DFT results

| Compound | Space group | Method | Cell volume per atom [Å³/atom] |
|---|---|---|---|
| ordered In0.5Ga0.25Al0.25P | Cm, monoclinic | PBEsol | 22.8 |
| Ga4P3N | Amm2, orthorhombic | GFN1-xTB (tight binding) | 20.3 |